the reaction [Ba(H2O)9]²⁺ + C6H5O7³⁻ ⇌ [Ba(C6H5O7)(H2O)5]⁻ + 4 H2O in aqueous solution (ligand, in any protonation state: citrate) was studied in r²SCAN-D4/SMD//B3LYP-D4 with 12 explicit outer waters (remark: the same calculation in ωB97M-V/SMD missed its lab check; the method's mean absolute error on like measurements is 2.9 log units), where its log10 K_assoc at T = 25 °C equals 7.1. Within ωB97M-V/SMD//B3LYP-D4 with no outer waters, [Mn(H2O)6]³⁺ + H2PO4⁻ ⇌ [Mn(H2PO4)(H2O)5]²⁺ + H2O in water (ligand, in any protonation state: phosphate) (remark: this method missed its lab check; the method's mean absolute error on like measurements is 9.3 log units) is found to have a log10 K_assoc at T = 25 °C of 15.4 and a standard molar Gibbs energy of reaction at 25 °C of -87.8 kJ/mol.